hybrid DFT (HSE06) predicts that a (10-11)-oriented ZnAu4 surface in No. 166 (10.0 Å thick film) has a DOS within ~0.2 eV of EF of 0.293 states/eV per atom.

DFT-LDA gives a (110)-oriented PtIrSc2 surface in No. 123 (9.1 Å thick film) (remark: doubtful) a DOS within ~0.2 eV of EF of 0.611 states/eV per atom.